compound, symmetry, system, functional, remark, result
ordered Hf0.5Zr0.5O2, Pc, "Hf-site Si complexed with O-site F (Si_{Hf}–F_{O}), polar orthorhombic phase, Hf and Zr in alternate (001) planes, charge 0, spin 1/2, on the O site with 2 Hf and 1 Zr at a mean 2.11 Å, about C1 symmetry, nucleus: O with 1 Si at 1.70 Å and 2 Zr at 2.11 to 2.26 Å, 1.7 Å from the atom with the most spin", HSE06, this charge is never the stable one, p-orbital spin population in the atom's PAW sphere 0.026 electrons
a-InGaO (In:Ga = 1:1), -, "O vacancy holding one H (charge 0; as H on metal; the missing O was bonded to 1 In and 2 Ga; nearest metals In at 2.1 Å, Ga at 2.1 Å, Ga at 2.2 Å, Ga at 3.1 Å and In at 3.4 Å)", LAK on r²SCAN geometries, not checked against measurements; a learned potential made the glass; this form is never the stable one in HSE06, "standard deviation of the full EPR spectrum due to In, Ga and H hyperfine splittings 628.2 mT; RMS field spread σB of the whole In, Ga and H EPR hyperfine pattern about its center of gravity (largest single-nucleus contribution excluded) 15.5 mT; participation ratio (PR) of the spin density as a fraction of a roughly 180-atom cell 0.026"
3C-SiC, -, "Si-site Ag (Ag_{Si}), 3C polytype, charge -1, spin 1, about C3v symmetry, nucleus: Si with 4 C at 1.82 to 1.89 Å, 1.82 Å from the atom with the most spin, mean of 3 alike", HSE06, the isotropic part lacks core polarization, isotropic hyperfine constant a(²⁹Si) 10.1 MHz; anisotropic ²⁹Si hyperfine constant b (A∥ = a + 2b) 0.18 MHz
a-InGaZnO4 with interstitial O, -, "at a site where it rests at charge 0 as a peroxide ion, with O bonded to Ga at 1.87 Å, Zn at 2.24 Å, and O bonded to Zn at 2.02 Å, Zn at 2.17 Å, In at 2.31 Å", HSE06, "a learned potential made the glass; not checked against measurements, and a related check on crystals missed; a single hole may be bound too weakly; one site in one model", (−1/−2) thermodynamic transition level below the conduction band edge 1.34 eV; (−1/−2) thermodynamic transition level above the valence band edge 1.32 eV
W, Im-3m, "F adatom on the (110) surface, stepped (5 4 -1) surface without reconstruction, 11.6 Å terraces, step edges parallel to [1-11], one F for every 8.2 Å of step, at the terrace center and 2-fold coordinated by terrace W", PBEsol, not checked against measurements, energy relative to the most stable terrace site 0.01 eV
the reaction SiFCH3* → CH3* + SiF* on Si/Ti-terminated Ti5Si3(0001), -, -, r²SCAN+rVV10//rev-vdW-DF2, "not checked against measurements; run without spin, with rev-vdW-DF2's change with spin added; the program warned about an electronic state", "reaction energy relative to isolated adsorbed species, without coadsorbate interactions -0.23 eV"
N penetration into stepped Mo(321), -, "N coverage 10.8 nm⁻² (6 per cell), least strongly bound atom, lowest-energy subsurface site at depth ≤ 2.15 Å → lowest-energy site at depth 2.15–4.3 Å, others stay on the surface", r²SCAN+rVV10 + harmonic transition-state theory on rescaled rev-vdW-DF2 geometries and vibrations, "not checked against measurements; metastable, as a structure with another adatom moved lies lower; a whole plane shifted sideways, so it may depend on the slab's size", log10 of the rate coefficient in 1/s at 200 °C -7.4; log10 of the rate coefficient in 1/s at 300 °C -3.8; log10 of the rate coefficient in 1/s at 400 °C -1.3
beta-Ga2O3, C2/m, "Ca on Ga's site next to Cl on O's site, charge +2, spin 1, on the Ga site with 4 O at a mean 1.84 Å and the O site with 3 Ga at a mean 1.91 Å, about C1 symmetry", r²SCAN on HSE06 geometries, -, total spin population on the Ca atoms 0.01 electrons; total spin population on the Cl atoms 0.01 electrons; total spin population on the Ga atoms -0.04 electrons; total spin population on the O atoms 2.03 electrons
tetragonal SrTiO3, I4/mcm, "Ti-site vanadium, μ_tot(q = +1) = 0 μB, μ_tot(q = 0) = 1 μB", HSE06, "the carrier changes its orbital on the way; depends on the cell's size; may include a distortion of the host itself; such barriers missed their lab check, and real ones can be far lower", "Marcus barrier for electron capture in charge state +1 0.01 eV; classical hole capture barrier at charge 0 from the configuration coordinate diagram 0.20 eV; activation barrier for capture of a hole at charge 0, Marcus model 0.13 eV"
"diamond(100)-(2×1), with one H on each dimer atom", -, "recoil ejection of H from the surface, single recoil event of 4.908 eV, outermost H knocked outward at 0° to the surface normal, 1 H-C bond to the substrate, 1.01 nm² supercell at 0 K", r²SCAN molecular dynamics, -, upward displacement of the H atom at 1.88 fs 0.53 angstrom; upward displacement of the H atom at 4.46 fs 1.05 angstrom; upward displacement of the H atom at 8.46 fs 1.56 angstrom; upward displacement of the H atom at 14.17 fs 2.07 angstrom
"first TS for hydrolysing the Si-O bond of the Si(OH)F2-OSiH3 cluster, a model of SiO2, in acid with H3O⁺ in water", -, "4 further explicit waters, etchant at 1 mol/L, associative path; at this point: Si-O forms", B3LYP-D4/C-PCM, -, Si(central)–O(leaving) bond length 1.603 angstrom; magnitude of the unstable-mode frequency 162 cm-1; length of the forming Si–O bond 2.227 angstrom; ∠(incoming group···central atom–leaving group) 85 °
extra hydrogen atom in an interstitial position near the boundary between HfO2 (amorphous) and WS2 (monolayer), -, "interface 1, 0.4 Å deep in monolayer WS2, binds 1 O when in charge state +1 and 1 Hf when in charge state -1", HSE06+D3(BJ), one site in one model; one charge is only metastable; this method missed its lab check; includes rebonding, ε_vert(0 → +1) − E_VBM(monolayer WS2) 0.78 eV; reorganisation energy released in charge state +1 after vertical charge transition from 0 3.18 eV; mass-weighted displacement ΔQ between charge states +1 and 0 5.3 amu^½ Å
elementary step CH3CCH* + O* → CH2CCH* + OH* on Ir(100), -, -, rev-vdW-DF2, -, "C–H distance in the transition state, breaking bond 1.47 angstrom; H-O bond length in the transition state (forming bond) 1.16 angstrom; magnitude of the imaginary vibrational wavenumber at the saddle point, slab kept rigid 1267 cm-1; net adsorbate charge at the transition state from Bader analysis -0.87 e; E_ZPE(TS) − E_ZPE(IS) -0.16 eV"
an O vacancy near the interface of amorphous SiO2 on monolayer MoS2, -, "5.5 Å into the amorphous SiO2 from interface 2, at a site bonded to 2 Si", r²SCAN+rVV10, one site in one model; shallow levels aren't counted, stable charge state across the band gap of monolayer MoS2 0.00 e
the reaction Si3H8* → SiH3SiHSiH3* + H* on Si-terminated IrSi(011) (axes b < a < c) precovered with 8.9 Cl per nm², -, 1.57 nm² cell, optB88-vdW//rev-vdW-DF2, the same calculation in rev-vdW-DF2 missed its lab check on clean surfaces' barriers, "intrinsic activation energy of the surface step, from the adsorbed reactant 0.78 eV"
a-InGaZnO (In:Ga:Zn = 10:1:1), -, "O atom (neighbours Zn at 1.99 Å (which has 4 O), In at 2.10 Å (6 O), In at 2.11 Å (6 O), In at 2.21 Å (4 O); 2.76 Å from the defect) at an O vacancy holding one H (charge -1; as H on metal; the missing O was bonded to 4 In; nearest metals In at 2.0 Å, In at 2.0 Å, In at 2.5 Å, In at 2.5 Å and Zn at 3.4 Å)", HSE06 ΔSCF on r²SCAN geometries, "not checked against measurements; a learned potential made the glass; it may ionize in a larger cell; metals trap two of the electrons, and in HSE06 such forms are almost never as stable as charge +1; without the cell's charged background, about 0.2 eV higher per unit of positive charge", O 1s binding energy relative to the average for oxygen in the defect-free film -0.08 eV